Calculated properties

crystal  symmetry  system  functional  remark  quadrupole coupling constant CQ(²⁷Al) [MHz]  ∫(ρ↑ − ρ↓) dV over the atom's Voronoi cell [electrons]
α-Al2O3  -  defect pair of Zn replacing Al and Zn replacing Al, charge -1, spin 1/2, about C1 symmetry, nucleus: Al with 6 O at 1.86 to 1.97 Å, 1.86 Å from the atom with the most spin  DD-PBE0 on HSE06 geometries  HSE06, which gave the structure, may spread the hole too far  -1.90  -0.004
wurtzite AlN  P63mc  Be on Al's site next to C on N's site, charge -1, spin 1/2, about C3v symmetry, nucleus: Al with 4 N at 1.89 to 1.93 Å, 2.94 Å from the atom with the most spin  DD-PBE0 on HSE06 geometries  -  4.04  0.005